DFT results

Q: What does r2SCAN meta-GGA give for an In atom (bonded to 5 O; to 6 O without the defect; 3.52 Å from the defect) at an O vacancy (charge 0; the missing O was bonded to 1 Ga and 2 Zn; nearest metals Ga at 1.4 Å, Zn at 1.6 Å, Zn at 2.4 Å, Zn at 3.2 Å and In at 3.5 Å) in low-density amorphous InGaZnO₄ (5.24 g/cm³) (remark: not checked against measurements; a learned potential made the glass; with the core hole its sign may differ)?
A: The initial-state In 1s binding energy relative to the average for indium in the defect-free film is 0.32 eV and the initial-state In 1s core-level shift (CLS) from the same atom's binding energy in the pristine structure is -0.18 eV.

Q: What does ωB97M-V//ωB97X-D3(BJ) give for the TaCl⁺ + Cl + 2e⁻ channel in electron ionization of gaseous TaCl₂ (remark: not checked against measurements; a ground state's spin is unsure)?
A: The thermodynamic threshold (T = 0 K) is 12.53 eV.

Task: estimate the PBEsol (partly with r2SCAN force constants) + T-matrix and Boltzmann transport result for Pb_Al in 2H-AlN (q = +1, defect density 1×10²⁰ cm⁻³, without phonon-carrier scattering, orientational average) (remark: the same calculation in r2SCAN missed its lab check on dopants that give free carriers; the defect's scattering is probably a little low; from a small supercell, whose images affect the defect strongly).
Answer: kL (T = 200 K) 132 W m⁻¹ K⁻¹, kL (T = 400 K) 88.9 W m⁻¹ K⁻¹ and kL (T = 600 K) 65.7 W m⁻¹ K⁻¹

Q: What does PW6B95-D3(BJ)//ωB97X-D3(BJ) give for the oxidative addition reaction [Rh(acac)] + NH₃ → [RhH(acac)(NH₂)] in the gas phase (acac: acetylacetonate) (remark: the same calculation in ωB97M-V missed its lab check on activation energies; a ground state's spin is unsure)?
A: The activation enthalpy at 298 K relative to the separated reactants on the triplet surface is 17.3 kJ mol⁻¹.

Task: estimate the r2SCAN on HSE06 geometries result for P_O in baddeleyite-type HfO₂ (charge 0, spin 1/2, on the O site with 3 Hf at a mean 2.08 Å, about C1 symmetry, nucleus: Hf with 6 O at 2.06 to 2.28 Å and 1 P at 2.45 Å, 2.45 Å from the atom with the most spin) (remark: this charge is never the stable one; the isotropic part lacks core polarization).
Answer: isotropic hyperfine coupling constant of ¹⁷⁷Hf 72.4 MHz and ¹⁷⁷Hf anisotropic hyperfine parameter b (A∥ = a + 2b) 7.11 MHz

Task: estimate the transition-state theory on r2SCAN+rVV10 result for the reaction Hf(NMe2)4 → C8H23HfN4* + H* (by C-H scission; Hf(NMe2)4 = tetrakis(dimethylamido)hafnium) at a full inhibitor layer of CF3COOH (bound by CF3COOH → C2O2F3* + ½ H2; 6.3 per nm²) on clean Ru(0001) (1.57 nm² supercell, gas pressure 10 Pa) (remark: not checked against measurements; a higher saddle may lie on the way; other bonds change too; the adsorbed precursor is ionized, so this holds only at about one per cell; the inhibitors move aside, over an unknown barrier; with estimated vibrations).
Answer: Arrhenius Ea of the reaction from the adsorbed state at 250 °C 2.62 eV, log10 of the frequency factor for reaction of the adsorbed molecule in s⁻¹ at 250 °C 8.6 and log10(k/s⁻¹) from the adsorbed state at 250 °C -16.6

Task: estimate the rev-vdW-DF2 result for OH adsorbed on Rh(211) precovered with 7.5 O per nm² (1.07 nm² cell).
Answer: d_min(O–Rh), adsorbate O to surface Rh 2.04 Å and O–H bond distance in the adsorbate 0.98 Å

Task: estimate the r2SCAN on r2SCAN+rVV10 geometries result for one Kr atom in amorphous phase of Al₂O₃ (bottleneck geometry for a single cell: centre to nearest atom of the empty glass 1.26 Å, ring composition 5 Al and 5 O, shortest guest–glass separation Kr···O 2.41 Å) (remark: not checked against measurements; a learned potential made the glass; bonds of the glass change).
Answer: permeation barrier (highest point on the lowest-barrier path through the glass, relative to the free gas) 6.48 eV and overall diffusion barrier along the optimal minimum-energy path (MEP) through the glass, referenced to the lowest-energy site 4.44 eV

Q: What does r2SCAN meta-GGA give for a Zn atom (neighbours O at 2.00, 2.02 and 2.03 Å; H at 1.64 Å; nearest metal Zn at 3.08 Å; 1.64 Å from the defect) at interstitial H (charge -1; as H on metal; nearest metals Zn at 1.6 Å, Zn at 1.8 Å, In at 2.9 Å, Zn at 3.0 Å and In at 3.3 Å) in amorphous In-Ga-Zn oxide (In:Ga:Zn = 1:1:4) (remark: not checked against measurements; a learned potential made the glass; usually not the lowest form at this charge; without the cell's charged background, about 0.2 eV higher per unit of positive charge; with the core hole its sign may differ)?
A: The initial-state Zn 1s binding energy relative to the average for zinc in the defect-free film is 0.58 eV and the initial-state Zn 1s core-level shift (CLS) from the same atom's binding energy in the pristine structure is 0.14 eV.

Task: estimate the r2SCAN+rVV10 result for 3-layer MoS₂ with AbA BcB CaC stacking (stacking sequence read from the bottom up, capital letters denote anions).
Answer: unit-cell parameter frozen at the single-layer value 3.171 Å, electrostatic potential difference (vacuum above minus vacuum below) -110.2 mV and 2D sheet polarization normal to the plane (positive toward the top) -0.976 pC/m

Task: estimate the r2SCAN+rVV10 result for the reaction Si-N + HBr → Si-Br + H-N of one molecule with one Si-N bond in Si₃₆N₂₂C₂₈H₅₄ model of a-SiCN:H at 39 at% H (at one 1.77 Å bond picked as typical, with the attacked Si bonded to 1 N and 3 C, and the leaving N to 3 Si at angles of 113° and 119° to the bond, with the molecule beside it, before it reacts) (remark: the glass is a bond-switching model; the molecule is no longer intact at the start).
Answer: internuclear distance r between the attacked silicon and the leaving nitrogen 1.90 Å, interatomic distance from the attacked Si center to the Br of the reacting molecule 4.24 Å, separation between the incoming molecule's Br and the transferred H 2.56 Å and separation between the departing nitrogen and the hydrogen being transferred 1.06 Å

Q: What does r2SCAN-D4//ωB97X-D3(BJ) give for the gas-phase dissociative electron attachment e⁻ + MoCl3(OMe) → MoCl2(OMe)⁻ + Cl (remark: not checked against measurements)?
A: The thermodynamic threshold (T = 0 K) is 2.01 eV.

Task: estimate the ωB97M-V//ωB97X-D3(BJ) result for the gas-phase dissociation ZnMe2(NH3)⁺ → ZnMe2⁺ + NH3 (remark: not checked against measurements).
Answer: energy of dissociation at 0 K 1.55 eV

Task: estimate the transition-state theory with Eckart tunneling on ωB97M-V//ωB97X-D3(BJ) result for MoCl₄ + SiH₃N(CH₃)₂ → Mo(N(CH₃)₂)Cl₃ + SiH₃Cl (ligand exchange, gas phase) (remark: not checked against measurements; overstated, as the saddle lies below the reactants).
Answer: log10 rate constant (cm3 molecule-1 s-1, 100 °C, high-P limit) -14.8, log10 rate constant (cm3 molecule-1 s-1, 200 °C, high-P limit) -15.0, log10 rate constant (cm3 molecule-1 s-1, 300 °C, high-P limit) -15.1 and log10 rate constant (cm3 molecule-1 s-1, 400 °C, high-P limit) -15.1

Task: estimate the scalar-relativistic MP2 result for an isolated Cu⁰–Re⁰ atom pair (head-on approach along the lowest potential curve found, at the stated c.m. energy) (remark: not checked against measurements; lacks spin-orbit coupling, which matters here; less sure, as one determinant describes the pair poorly).
Answer: r_min at 10 eV 1.581 Å and r_min at 100 eV 1.086 Å

Q: What does ωB97M-V/SMD//B3LYP-D4 give for the second transition state in the aqueous cleavage of the In-O bond of In(OH)2(H2O)-OIn(OH)2(H2O) (a cluster model of In2O3) by oxalic acid (3 further explicit waters, etchant at 1 mol/L, a path on which the metal first binds the new group; at this point: In-O forms)?
A: The In-O WBO (bond to leaving group) is 0.36, the central In atomic charge (IAO) is 1.59 e, the IAO partial charge of the leaving oxygen atom is -0.89 e and the forming-bond In–O Wiberg index is 0.05.

Q: What does ωB97M-V//ωB97X-D3(BJ) give for the gas-phase ion-pair formation e⁻ + ZnEt2(NH3) → ZnEt(NH3)⁺ + C2H5⁻ + e⁻ (remark: not checked against measurements)?
A: The thermodynamic threshold (T = 0 K) is 8.06 eV.

Q: What does ωB97M-V//ωB97X-D3(BJ) give for the gas-phase oxidative addition of NH₃ to Ru(tmm)(CO)₂ to give RuH(NH₂)(tmm)(CO)₂ (tmm: trimethylenemethane)?
A: The Eckart tunneling correction factor for the highest transition state at 100 °C is 1.1, the Eckart tunneling correction factor for the highest transition state at 200 °C is 1, the Eckart tunneling correction factor for the highest transition state at 300 °C is 1 and the Eckart tunneling correction factor for the highest transition state at 400 °C is 1.

Task: estimate the PBE0-D3(BJ) result for the gas-phase reaction BCl2(NMe2) → BHCl2 + MeN=CH2 (remark: not checked against measurements).
Answer: one-step activation enthalpy at 298 K 267.2 kJ mol⁻¹ and molar entropy of activation for one step at 298 K and 1 bar 3 J/(mol K)

Task: estimate the r2SCAN+rVV10 result for N-covered RuAl(110) at a coverage of 4.0 N atoms/nm², starting from the clean surface (surface unit cell of 1.00 nm²) (remark: r2SCAN+rVV10's magnetism here may be an artefact; this method missed its lab check on level shifts).
Answer: electronic work function 5.28 eV and work function shift with respect to the unmodified surface 0.44 eV

Task: estimate the r2SCAN meta-GGA result for aluminum and molybdenum co-doped tetragonal-phase ZrO₂ (P42/nmc), at 12.5% and 6.25% of cation sites, respectively (fully relaxed, single Zr₂₆Al₄Mo₂O₆₄ SQS) (remark: the same calculation in r2SCAN+rVV10 missed its lab check; the tetragonal cell is distorted, and is tetragonal only on average).
Answer: direction-averaged clamped-strain static permittivity 30.7, smallest principal value of εr^S (static) 19.3, intermediate principal value of the clamped static dielectric tensor 31.8 and highest principal static k value at fixed strain 40.9

Task: estimate the r2SCAN+rVV10 result for a freestanding anatase-phase (I41/amd) TiO₂ nanosheet with (112) faces and 6 cation layers (1 O replaced by 2 F apiece on each surface per 29 Å² cell) (remark: not checked against measurements).
Answer: ECoN in cation layer 1 from the surface (mean of both sides) 4.9, ECoN in cation layer 2 from the surface (mean of both sides) 5.8 and ECoN in cation layer 3 from the surface (mean of both sides) 5.9

Task: estimate the optB88-vdW//rev-vdW-DF2 result for AlH(CH₃)₂F adsorbed on the Al/Ir-terminated IrAl(110) surface (remark: the same calculation in rev-vdW-DF2 missed its lab check; a bond is so stretched that an adsorbate may be little more than its pieces; some starts fell apart, so it may be short-lived).
Answer: formation energy ΔEf with respect to solid aluminum and gaseous CH₄, HF and H₂ -2.83 eV

Q: What does CCSD(T)//ωB97X-D3(BJ) give for the gas-phase ion-pair formation e⁻ + SiHEt → SiH⁻ + C2H5⁺ + e⁻ (remark: not checked against measurements)?
A: The thermodynamic threshold (T = 0 K) is 9.76 eV.